formula, system, theory, remark, ²⁹Si isotropic hf coupling (Axx + Ayy + Azz)/3 [MHz], anisotropic ²⁹Si hyperfine constant b (A∥ = a + 2b) [MHz]
diamond cubic silicon, "Zr interstitial defect, charge 0, spin 1, about C3v symmetry, nucleus: Si with 4 Si at 2.31 to 2.35 Å, 4.84 Å from the atom with the most spin, mean of 3 alike", DD-PBE0 on HSE06 geometries, the ground state is unsure; not fully relaxed; the isotropic part lacks core polarization, -13.7, -0.60